First-principles data

Formula & Symmetry & System & Functional & Remark & Result \\
\hline
h-boron nitride & P6$_{3}$/mmc, no. 194 & H in an interstitial position complexed with a N-on-B antisite defect, at the measured lattice, charge 0, spin 1/2, about Cs symmetry, nucleus: B with 3 N at 1.43 to 1.44 Å, 2.44 Å from the atom with the most spin, mean of 2 alike & PBEsol on HSE06 geometries & - & ¹¹B Fermi contact term A$_{iso}$ 12.2 MHz; A$_{dip}$(¹¹B) (A∥ = A$_{iso}$ + 2A_dip) 2.68 MHz; C$_{Q}$(¹¹B) 3.34 MHz; spin-up minus spin-down electron count in the atom's Voronoi cell 0.020 electrons \\
aqueous cleavage of the Si-P bond of SiH2(OH)-PH2 (a cluster model of phosphorus-doped silicon) by HF with H3O⁺ & - & with 3 additional explicit waters, etchant as a preformed complex at 1 M, direct adduct-free alternative to the lowest pathway located & PBE0-D3(BJ)/SMD//B3LYP-D4 & this method missed its lab check; rough, as a constrained structure stands in for a saddle & Gibbs energy of activation at 25 °C taken as the largest increase from the reactants or any preceding minimum 64.2 kJ/mol \\
HfZrO$_{4}$ (HZO) & P-1, no. 2 & K in an interstitial position, atomically ordered alloy & DD-RSH-CAM & this charge state isn't settled & shortest K–O separation, defect charge -1 2.25 Å; shortest K–O separation, defect charge -2 2.26 Å; shortest K–O separation, defect charge -3 2.26 Å \\
trigonal Te & P3121 & interstitial Fe & HSE06 hybrid DFT & - & shortest Fe–Te separation, defect charge +2 2.66 Å; shortest Fe–Te separation, defect charge +1 2.58 Å \\
α-quartz silicon dioxide & P3$_{2}$21, no. 154 & P at the Si position complexed with B at the Si position, spin state with total moment 1 μB for defect charge -1 and 0 μB for defect charge -2, metastable form of the defect at charge -1 & HSE06 hybrid DFT & one charge is never the lowest (negative U); the pair isn't bound at some charges; one vibration describes it poorly; such values missed their lab check & Huang-Rhys parameter for charge state -1, from the relaxed geometry of charge state -2 66; effective vibrational energy ħΩ of the charge -1 state along the -1/-2 configuration coordinate 41 meV; Huang-Rhys parameter for charge state -2, from the relaxed geometry of charge state -1 50; effective vibrational energy ħΩ of the charge -2 state along the -1/-2 configuration coordinate 53 meV; free-to-bound emission linewidth at 0 K (hole capture in charge state -2) 0.51 eV \\
Sc$_{2}$O$_{3}$ (bixbyite), (111) surface, no adsorbates & - & reaction Sc* + NbCl5(g) → [1 Nb in Sc's place, with 2 Cl adsorbed]* + ScCl3(g) at a top Sc atom (originally bonded to 5 O), in-plane supercell area: 1.67 nm2 & ωB97M-V//r²SCAN+rVV10 & not checked against measurements & reaction energy for the conversion step -3.75 eV \\
reaction Ru(Me-amd)2(CO)2* → Ru(Me-amd)(CO)2* + Me-amd* on Ru(0001) precovered with 5.0 O per nm² & - & 1.59 nm² cell, Me-amd: N,N'-dimethylacetamidinate & RPBE//rev-vdW-DF2 & the reactant is unbound in this method, so this means little & E$_{a}$ from the adsorbed reactant 0.41 eV \\
O vacancy in the interfacial region between an amorphous Al$_{2}$O$_{3}$ film and the ZnO(11-20) substrate & - & ZnO side of interface 1, depth 2.3 Å, 4 Zn first neighbours & HSE06 hybrid DFT & one site in one model; this method missed its lab check & Fermi-contact term A$_{iso}$ for Zn-67, atom of highest spin density, q = +1 201.1 MHz \\
Fe substituting for Zr in free-standing monolayer 1T-ZrSe$_{2}$ & - & - & dielectric-dependent range-separated hybrid r²SCAN & - & equilibrium charge state at midgap -1 e; q$_{max}$ (stable charge states) 0.00 e; lowest accessible stable charge state q -2 e \\
the reaction cyclo[C(CH3)N(CH3)SiN(CH3)]* → SiN(C(CH3)(NCH3))(CH3)* on Co(0001) & - & - & r²SCAN+rVV10//rev-vdW-DF2 & the same calculation in rev-vdW-DF2 missed its lab check & E$_{a}$ from the adsorbed reactant 0.23 eV \\
4H-silicon carbide & - & B at the Si position complexed with Al at the Si position, 4H polytype, charge -1, spin 1/2, on the hexagonal site of Si and the quasi-cubic site of Si, about Cs symmetry, nucleus: C with 4 Si at 1.88 to 1.90 Å, 2.94 Å from the atom with the most spin, mean of 2 alike & DD-PBE0 on HSE06 geometries & - & ¹³C Fermi contact term a 13.9 MHz; ¹³C anisotropic hyperfine parameter b (A∥ = a + 2b) 5.29 MHz; spin-up minus spin-down electron count in the atom's Voronoi cell 0.047 electrons \\
interstitial H at the interface between SiO$_{2}$ and Si$_{0.75}$Ge$_{0.25}$(110) strained to the Si lattice & - & 9.4 Å from interface 2 on the Si$_{0.75}$Ge$_{0.25}$ side, q = +1: bonded to 1 Ge and 1 Si, q = -1: bonded to 1 Si & TASK & one site in one model; a metastable level in HSE06; includes a wider rearrangement of the stack; its depth differs with its charge; the same calculation in HSE06 missed its lab check & ε(0/-1) − E$_{VBM}$, Si$_{0.75}$Ge$_{0.25}$ 0.26 eV \\
diamond cubic silicon & Fd-3m, no. 227 & Pt at a substitutional site complexed with As at a substitutional site, M$_{tot}$ = 1 μ_B at q = 0, M$_{tot}$ = 2 μ_B at q = -1 & HISS + one-dimensional multiphonon theory with HSE06 coupling & the spin is unsure; such values missed their lab check badly, and real capture can be far faster & electron-capture cross section of the 0 charge state at 300 K, direct multiphonon process 1.4e-15 cm² \\
H at an interstitial site in amorphous Sn-Zn oxide (Sn:Zn = 1:1 at. ratio) & - & sample-averaged & r2SCAN meta-GGA & a learned potential made the glass; the activation energy is too high, to judge by measurements on In-Ga-Zn oxides & activation energy for long-range migration out of the deepest trap site, charge +1 1.20 eV \\
Ir(111) surface with a 1/4 ML (2×2) oxygen overlayer in fcc hollow sites & - & Cl atom (bonded to Al, and to Ir of the surface) of intact adsorbed AlMeCl2, surface concentration Γ = 0.98 nm⁻² & r²SCAN ΔSCF on r²SCAN+rVV10 geometries & not checked against measurements; at best metastable, as a reacted form is lower & core-level Cl 2p3/2 binding-energy shift (relative to Cl bonded to Al in gaseous AlMeCl2, after adding the adsorbate-free surface's work function) -1.81 eV; initial-state part of the Cl 2p3/2 shift (relative to Cl bonded to Al in gaseous AlMeCl2, after adding the adsorbate-free surface's work function) 1.08 eV; final-state (screening) part of the Cl 2p3/2 shift (relative to Cl bonded to Al in gaseous AlMeCl2, after adding the adsorbate-free surface's work function) -2.89 eV \\
polar orthorhombic hafnia & Pca2$_{1}$, no. 29 & W at the Hf position, charge -2, spin 1, about C1 symmetry, nucleus: Hf with 7 O at 2.05 to 2.24 Å, 3.39 Å from the atom with the most spin & r²SCAN on HSE06 geometries & hardly checked against measurements for such a metal; this charge is never the stable one; the electron may be partly the host's own; the isotropic part lacks core polarization & Hf-177 isotropic HFCC 13.8 MHz; ¹⁷⁷Hf dipolar HFC A$_{dip}$ (A∥ = A$_{iso}$ + 2A_dip) -0.33 MHz \\
single Ta atom adsorbed on the Au(111) surface at a biaxial tensile strain of 3% & - & - & r²SCAN+rVV10 & a lower site may have been missed; the adatom is metastable, as it's lower once it enters or rearranges the surface & adatom–Au bond length (shortest) at the most stable site 2.49 Å; height above the topmost atom of the clean surface at the most stable adsorption site 1.40 Å; Bader charge at the most stable site 1.39 e; size of the adatom's Hirshfeld spin moment at its lowest-energy binding site 1.05 Bohr magnetons \\
near-interface O vacancy in Si$_{2}$N$_{2}$O/Si(001) & - & interface 1, depth 1.9 Å into a-Si$_{2}$N$_{2}$O, 2 silicon neighbors & HISS & one site in one model; a metastable level in HSE06; the same calculation in HSE06 missed its lab check & +2/+1 CTL with respect to the VBM of Si 0.67 eV \\
near-interface N dangling-bond defect (N bonded to two Si) with additional H in Si$_{3}$N$_{4}$/Si(001) & - & 0.6 Å from interface 1 on the Si side & r2SCAN meta-GGA & one site in one model; a lower structure may be missing; the same calculation in HSE06 missed its lab check & energy required to remove the H atom to a free neutral atom at fixed defect charge 0 3.88 eV; binding energy relative to an isolated H atom with the Fermi level at the Si valence band maximum (positive = bound) 3.88 eV; energy gained on binding a free hydrogen atom when the Fermi level lies at silicon mid-gap 3.66 eV; hydrogen binding energy referenced to the free atom for a Fermi level at the silicon conduction band edge (positive when bound) 3.28 eV \\
cleavage of free BH$_{2}$(NiPr$_{2}$)⁺ into BH(NiPr$_{2}$) and H with the charge retained on the H fragment & - & - & ωB97M-V//ωB97X-D3(BJ) & not checked against measurements & 0 K dissociation energy 9.39 eV \\
clean (-111) face of ZrO$_{2}$ in the monoclinic phase & - & surface Zr atom (bonded to 6 O, and to F of the adsorbate; 1.1 Å below the adsorbate-free surface's top heavy atom) beside intact adsorbed CHF3, surface concentration Γ = 0.75 nm⁻² & PBEsol ΔSCF on r²SCAN+rVV10 geometries & its lab check passed, but had no case like this; less sure for a transition metal in a compound & binding energy offset of the zirconium 3d5/2 photoemission peak from the substrate's own peak 0.20 eV \\
(0001) surface of β-Si$_{3}$N$_{4}$ bearing 6.0 NH$_{2}$ and 6.0 NH per square nanometer & - & band of the rock of NH2 bonded to Si (3 modes per cell) at the reacting site after the step N-H* + SiMe3(NMe2) → N-SiMe2(NMe2)* + CH4, slab model with a cell area of 1.5 nm² & rev-vdW-DF2 & not checked against measurements; the product may have lower forms & IR intensity per cell from the dynamic dipole normal to the surface 16 km/mol \\
cubic NiSi$_{2}$ (nickel disilicide) & Fm-3m, no. 225 & randomly distributed Cl_Si substitutional defects, defect-to-lattice-site ratio 5.8:100, corresponding to 9% of the silicon positions & DFT (PBEsol) & many defects may have changed form on relaxing & ρ$_{calc}$ 4.73 g/cc; (V − V$_{perfect}$)/V$_{perfect}$ at equal number of lattice sites (uncertainty ≥ 0.5 pp) 4.0 % \\
the reaction cyclo[C(CHC)CHCHCHCH]* → cyclo[C(CC)CHCHCHCH]* + H* on Al/Ru-terminated RuAl(110) & - & - & optB88-vdW//rev-vdW-DF2 & not checked against measurements & reaction energy with each species adsorbed separately 0.11 eV \\
Hf$_{0.5}$Zr$_{0.5}$O$_{2}$:Sr (Pca2₁, 3.12% cation-site substitution, 1.56% of O sites vacant for charge balance) & - & +3% biaxial strain relative to the polar phase's (111) plane, lowest-energy orientation for this phase, one Zr$_{16}$Hf$_{15}$SrO$_{63}$ SQS cell & r²SCAN+rVV10 & - & ECN of O 3.2; average first-shell bond length of O 2.147 Å \\
hexagonal MoSi$_{2}$ (molybdenum disilicide) & P6$_{2}$22, no. 180 & C40-type structure, tensile axis [10-10], uniaxial stress state & r2SCAN meta-GGA & treated as a metal, though r2SCAN gives it a small gap & separation of the molybdenum–silicon neighbours most extended by the load at 0% applied tensile strain 2.669 Å; separation of the molybdenum–silicon neighbours most extended by the load at 1% applied tensile strain 2.698 Å; separation of the molybdenum–silicon neighbours most extended by the load at 2.5% applied tensile strain 2.742 Å; separation of the molybdenum–silicon neighbours most extended by the load at 5% applied tensile strain 2.821 Å; separation of the molybdenum–silicon neighbours most extended by the load at 7.5% applied tensile strain 2.906 Å; separation of the molybdenum–silicon neighbours most extended by the load at 10% applied tensile strain 2.996 Å \\
amorphous multicomponent oxide with In, Ga and Zn cations in a mole ratio of 2:1:1 & - & O atom (neighbours Zn at 1.96 Å (which has 4 O), In at 2.12 Å (6 O), In at 2.22 Å (6 O), In at 2.32 Å (5 O); 2.15 Å from the defect) at an O vacancy (charge 0; the missing O was bonded to 3 In and 1 Zn; nearest metals In at 1.8 Å, Zn at 2.1 Å, In at 2.3 Å, In at 2.3 Å and Ga at 3.3 Å), broadened by 1 eV, energy scale aligned to the experimental peak of ZnO & LAK with a full core hole on r²SCAN geometries & such values missed their lab check; a learned potential made the glass & O K-edge absorption onset at a cross section of 0.25 Mb 531.02 eV; absorption-weighted mean photon energy ⟨E⟩ at the O K edge from 528 to 548 eV 538.62 eV; 1st peak energy in O K-XANES (of 3 peaks) 532.7 eV; O K-edge XAS peak position (peak 2 of 3) 541.1 eV; O K-edge XANES peak position (peak 3 of 3) 546.7 eV \\
cubic MgZn$_{7}$Se$_{8}$ & F-43m, no. 216 & Sc at the Zn position, ordered compound, not a random alloy, Wyckoff site 4b, 4 × Se at d$_{avg}$ = 2.47 Å & DD-RSH-CAM & this method missed its lab check on levels & free-to-bound emission linewidth at 300 K (hole capture in charge state 0) 0.31 eV \\
tetragonal ZrSiO$_{4}$ (zirconium orthosilicate) & I4$_{1}$/amd, no. 141 & missing O atom complexed with N at the O position, charge 0, spin 1/2, about Cs symmetry, nucleus: Zr with 7 O at 2.06 to 2.24 Å, 3.76 Å from the atom with the most spin & r²SCAN on HSE06 geometries & this charge is never the stable one; the isotropic part is numerically unsure by about 3 MHz; the isotropic part lacks core polarization; in a test radical the isotropic part was over 25% off the all-electron value & isotropic component of the ⁹¹Zr hyperfine tensor -21.6 MHz \\
hexagonal AlN (aluminum nitride) & P6$_{3}$mc, no. 186 & (10-10) cleavage through a layer of substitutional Se on N sites, wurtzite-type, Se sheet concentration 1.62 nm⁻², i.e. 1 per 4 (1×1) cells of the plane, no net charge, interplanar gap of 1.79 Å at the cut, each half ending in Al and N, Se inside the crystal prior to cleavage & r2SCAN meta-GGA & on a k-mesh that may miss the band edges & calculated electronic gap (incl. any defect levels) 0.81 eV \\
alpha-aluminum oxide & R-3c, no. 167 & missing Al atom complexed with Hf at the Al position, charge 0, spin 1, about C1 symmetry, nucleus: Al with 6 O at 1.84 to 1.99 Å, 3.38 Å from the atom with the most spin & r²SCAN on HSE06 geometries & - & ²⁷Al quadrupolar coupling constant -1.82 MHz; spin-up minus spin-down electron count in the atom's Voronoi cell -0.005 electrons \\
a-Al$_{2}$O$_{3}$ on monolayer MoS$_{2}$ & - & Al atom (bonded to 4 O at 1.71 to 1.86 Å; 1.7 Å from the defect's centre; 1.9 Å into the amorphous Al2O3 from the interface) at an O dangling bond (backed by two Al) (charge -1; 1.6 Å into the amorphous Al2O3 from the interface) in a stack & HSE06 on HSE06+D3(BJ) geometries & one small model of the interface & q$_{IAO}$(Al) in the ground state 1.30 e \\